When the (111) surface of orthorhombic Al2FeRh in Pmmn is calculated with r2SCAN, the surface energy is 1.88 J/m².

When hexagonal Mo2N3Y in P-62m is calculated with r2SCAN, the volume is 12.2 Å³ per atom.

We ran r2SCAN on trigonal NTa2Zn4 in P3m1 and found that its volume is 14.0 Å³ per atom.

When Ba4Tc3O12 in R-3m is calculated with PBEsol, the shear modulus is 64 GPa and the Young's modulus is 163 GPa.

We ran r2SCANh on rhombohedral Ge10Mg11Mn7Ni2O40 in R-3m and found that its volume is 10.3 Å³ per atom.

When tetragonal B3CoFe4 in I4/mcm is calculated with PBEsol, the bulk modulus is 268 GPa.

We ran r2SCAN on orthorhombic As3Ba2KMn2 in Cmcm and found that its bulk modulus is 34 GPa.

When monoclinic BaLaO5Sb in P2_1/c is calculated with r2SCAN, the density is 6.23 g/cm³, the energy above competing phases is 62 meV/atom and the cohesive energy is 5.54 eV/atom.